compound & space group & case & functional & remark & result \\
\hline
InGaZnO₄ & P2/m & O-Si pair (Oᵢ–Si_{Ga}), Ga and Zn ordered in rows, charge 0, spin 1/2, about C1 symmetry, nucleus: Si with 5 O at 1.70 to 1.74 Å, part of the defect, 1.7 Å from the atom with the most spin & r2SCAN on HSE06 geometries & this charge is never the stable one; the isotropic part lacks core polarization & isotropic hyperfine constant a(²⁹Si) 28.8 MHz; b(²⁹Si) (A∥ = a + 2b) 0.63 MHz \\
monoclinic HfO2 & P21/c & interstitial H next to interstitial N, net spin 1 μB at charge +1 and 0 μB at charge 0, in a metastable form at charge +1 & HSE06 & one charge is never the lowest (negative U) & offset ΔQ of the potential energy curve minima for charge states +1 and 0 4.33 amu^½ Å; largest atom displacement on changing charge state, +1/0 0.46 Å \\
third transition state for Si–O bond cleavage in SiF₃-OSi(OH)F₂ (SiO₂ cluster model) by HF in water & - & 3 further explicit waters, etchant at 1 mol/L, associative path; at this point: H transfer & ωB97M-V/SMD//B3LYP-D4 & - & Wiberg bond order between the central Si and the leaving O 0.41; charge of the central Si in Knizia's intrinsic atomic orbital scheme 2.00 e; IAO atomic charge on the departing O atom -0.92 e \\
monoclinic Ga₂O₃ & - & Mn replacing Ga, q = 0, S = 2, 6-coordinate Ga site, mean Ga–O distance 2.00 Å, near-C1 symmetry & HSE06 & - & total net spin on gallium atoms 0.03 electrons; total net spin on manganese atoms 3.77 electrons; total net spin on oxygen atoms 0.19 electrons \\
4H-SiC & - & W replacing Si, 4H, Si(k) site, q = +2, free-carrier scattering neglected, directionally averaged & r2SCAN + T-matrix and Boltzmann transport & this method missed its lab check on dopants that give free carriers; the defect's scattering is probably a little low; rough, as it's largely extrapolated to long waves & κ_L at 300 K with 1 × 10²¹ defects/cm³ 37.2 W/(m·K) \\
w-AlN & - & C replacing Al, charge -2, spin 1/2, about Cs symmetry, nucleus: N with 4 Al at 1.83 to 1.89 Å, 2.75 Å from the atom with the most spin & HSE06 & this charge is never the stable one & nitrogen-14 hyperfine interaction tensor eigenvalue closest to zero 6.21 MHz; intermediate-magnitude principal value of the ¹⁴N hyperfine tensor 6.30 MHz; largest-magnitude principal component of the nitrogen-14 hyperfine interaction 9.75 MHz; core-polarization correction to the ¹⁴N Fermi-contact hyperfine coupling -0.85 MHz \\
an O vacancy near the interface of Si2N2O on Si(001) & - & 2.3 Å into the amorphous Si2N2O from interface 2, at a site bonded to 2 Si & HSE06 & one site in one model; shallow levels aren't counted & stable charge state throughout the Si band gap 0.00 e \\
F-decorated Si dangling-bond defect (two Si-Si back bonds, one Si-O back bond) close to the Si(001)-SiO₂ interface & - & depth in Si = 1.3 Å, relative to interface 1 & r²SCAN & one site in one model; shallow levels aren't counted; a lower structure may be missing & stable charge state throughout the Si band gap 0.00 e \\